O₂Y (C2/m), at the lattice parameters of LaO₂
functional: HSE06
computed energy gap: 5.13 eV

Co₂YZn₃ (Cmmm)
functional: HSE06
density of states N(E) averaged over approximately EF ± 0.2 eV: 0.339 states/eV per atom
DOS spin polarization near EF: 30.47 %
highest spin moment of any atom: 1.818 Bohr magnetons

Al₂AsInP₂ (P3m1)
functional: LDA
average electron effective mass: 0.34 m0

ordered MgS₀.₅Se₀.₅ (R3̄m), (0001) in-plane biaxial strain of +1%
functional: G0W0+BSE
n_BSE(589 nm): 2.571

IrPt (R-3m)
functional: HSE06
remark: without LO-TO splitting
highest phonon wavenumber at q = 0 (without LO–TO splitting): 206 cm^-1

ordered Mg₀.₇₅Zn₀.₂₅O (Cmmm), (001) in-plane biaxial strain of +1.2%
functional: PBEsol on HSE06 bands+SOC
one-third of the trace of the electron mobility tensor at 300 K: 228.7 cm2/V·s
μn (∥ strain plane, avg., 300 K): 234.0 cm2/V·s
electron mobility perpendicular to the strained plane at 300 K: 217.9 cm2/V·s

IrNb₆Sn (Pm3̄)
functional: PBEsol
shear sound speed (polycrystalline): 2.866 km s⁻¹
θD from elastic constants: 369.0 K

Mg₅O₆Zn (P6̄m2), (112̄0) in-plane biaxial strain of +2%
functional: PBEsol
remark: without LO-TO splitting
highest phonon wavenumber at q = 0 (without LO–TO splitting): 585 cm^-1

Ag₂AlBS₄ (I4̄), +1.5% biaxial strain in (001), no Poisson relaxation
functional: r²SCAN
lowest zone-centre optic mode frequency (negative when imaginary): 39.34 cm^-1
mean electronic dielectric constant ε∞: 5.991
n_avg (long-wavelength limit, mean over directions): 2.448
birefringence Δn (ne − no): -0.101

PdPtSn₆Sr₂ (Amm2)
functional: optB88-vdW
density of states N(E) averaged over approximately EF ± 0.4 eV: 0.382 states/eV per atom
alloy formation enthalpy from the I4mm parent compounds SrPdSn₃ and SrPtSn₃: 0.391 meV/atom

AgMg₃Zn₂ (P4/mmm)
functional: PET-MAD-S 1.6 (machine-learned potential)
shear modulus (VRH average): 28.89 GPa
Young's modulus (Voigt–Reuss–Hill average): 74.36 GPa
C11: 72.96 GPa
C12: 51.14 GPa
C13: 51.29 GPa
C33: 70.63 GPa

Ag₂CaGeS₄ (I222), under uniaxial strain of +0.75% in the [100] direction
functional: HSE06
largest Ca–ligand distance in the first coordination shell: 2.885 Å